First-principles data

Q: What does RPBE give for tetragonal ordered Sc0.5Al0.5N (space group P4/mmm) (uniaxial strain ∥ [100]: +1%)?
A: The lowest Γ-point phonon frequency excluding acoustic modes (imaginary reported as negative) is 97.13 cm-1.

Task: estimate the DFT (PBEsol) result for In2AlSb2As (space group P3m1) (+1.2% biaxial strain in the (0001) plane).
Answer: average volume per atom 30.9 A^3/atom

Q: What does DFT (PBEsol) give for CsCl-type rubidium iodide (space group Pm-3m)?
A: The average ε_∞ is 3.365.
In the lab, RbI (rock salt, Fm-3m) shows an electronic permittivity of 2.61.

Task: estimate the DFT (PBE) result for rhombohedral ordered Mg0.2Zn0.8S (space group R3m).
Answer: average volume per atom 20.7 A^3/atom

Task: estimate the DFT (PBEsol) result for a 2D form of SnSiS2Se2.
Answer: average nearest-neighbour interatomic distance 2.426 angstrom, distance between the outermost atomic planes 2.954 angstrom, lattice parameter a 3.533 angstrom, unit cell dimension b 6.196 angstrom and mean Si-site bond distance (CN = 6) 2.424 angstrom

Task: estimate the PET-OMat-S (machine-learned potential) result for cubic PdCo3 (space group Pm-3m) (cell parameters taken from PdCu3).
Answer: lowest Γ-point phonon frequency excluding acoustic modes (imaginary reported as negative) 77.58 cm-1

Q: What does PET-MAD-S 1.6 (machine-learned potential) give for orthorhombic Ta2WCN2 (space group Amm2) ((100) plane strained biaxially by +1.6%)?
A: The strain energy per atom is 10.55 meV atom⁻¹ and the mean in-plane stress (negative in compression) is 9.612 GPa.

Q: What does HSE06 hybrid DFT give for orthorhombic titania (TiO2) (space group Pnma)?
A: The calculated min. direct gap is 4.964 eV.
In experiments on TiO2 (anatase, I41/amd), the smallest direct gap is 3.5 eV.

Task: estimate the GFN1-xTB (tight binding) result for rhombohedral GeSi13 (space group R3m).
Answer: orientationally averaged effective hole mass (harmonic average) 0.294 m_e

Q: What does HSE06 hybrid DFT give for Mg5Zn2O7 (space group Immm)?
A: The calculated bandgap is 4.43 eV.

Task: estimate the PET-OMAD-S (machine-learned potential) result for cubic Mo6GaP (space group Pm-3).
Answer: average volume per atom 14.4 A^3/atom

Q: What does DFT-LDA give for monoclinic In2Ga3Al3N8 (space group Pm) (Pm ordered phase, 43% dissimilar pairs) (remark: doubtful: it includes the strain energy of another functional's geometry)?
A: The configurational energy relative to the ordered Pm structure containing 60% unlike pairs is 4.674 meV atom⁻¹.

Q: What does WC give for orthorhombic ordered Sn0.25Si0.75O2 (space group Cmmm) (uniaxial strain ∥ [001]: -2.4%)?
A: The calculated bandgap is 3.92 eV.

Q: What does LAK give for rhombohedral FeCoSi4 (space group R-3m)?
A: The calculated bandgap is 0.00 eV.

Q: What does PBE+U give for GdPd2C2 (space group Fddd)?
A: The largest on-site spin moment is 6.910 μB.

Q: What does DFT (PBE) give for Mg3Se2S (space group Imm2)?
A: The lowest Γ-point phonon frequency excluding acoustic modes (imaginary reported as negative) is 73.74 cm-1.

Task: estimate the PET-OMat-S+D3(BJ) (machine-learned potential) result for BiTaBr8 (space group P2/m).
Answer: polycrystalline shear modulus in the Voigt-Reuss-Hill approximation 6.73 GPa, isotropic Young's modulus in the Voigt–Reuss–Hill (VRH) scheme 17.33 GPa and Poisson's ratio (Voigt–Reuss–Hill average) 0.288

Q: What does DFT (PBEsol) give for hexagonal NdAuPb (space group P63/mmc)?
A: The formation energy is -0.60 eV atom⁻¹.

Q: What does r2SCAN meta-GGA give for tetragonal FeCo2PtNi4 (space group P4mm)?
A: The electronic DOS in a window of about ±0.2 eV centered on the Fermi energy is 0.813 states/eV per atom, the spin polarization P close to the Fermi level is -60.29 % and the largest on-site spin moment is 3.051 μB.

Q: What does vdW-DF give for monoclinic Fe2CoNiB4 (space group Pm) ((001) plane strained biaxially by +1%)?
A: The electronic DOS in a window of about ±0.2 eV centered on the Fermi energy is 0.505 states/eV per atom, the spin polarization P close to the Fermi level is -56.78 % and the largest on-site spin moment is 0.835 μB.

Task: estimate the PET-OMat-S+D3(BJ) (machine-learned potential) result for tetragonal tungsten trisulphide (WS3) (space group P4/nmm) (at 6 GPa).
Answer: average volume per atom 23.8 A^3/atom

Q: What does r2SCAN meta-GGA give for orthorhombic Fe2ZrWO8 (space group Amm2) (remark: not the ground state)?
A: The magnetization M is 0.83 μB per atom.

Task: estimate the PBE+D3(BJ) result for Al4Se3S (space group P3m1) (-1% biaxial strain in the (0001) plane).
Answer: average volume per atom 23.3 A^3/atom

Task: estimate the DFT (PBEsol) result for MgIr2O4 (space group Fd-3m) (+3% biaxial strain in the (001) plane, other dimensions held).
Answer: effective mass of electrons 0.35 m_e